Crystal & Symmetry & Functional & Theoretical density [g/cm^3] & Mean nearest-neighbor separation [Å] & a [Å] & Lattice constant b [Å] & Lattice constant c [Å] & Average Zr-site bond length (10 nearest neighbors) [Å] \\
\hline
orthorhombic Nb$_{2}$ZrHfSi$_{8}$ & No. 44 & DFT (PBEsol) & 6.108 & 2.537 & 3.603 & 7.239 & 14.18 & 2.764 \\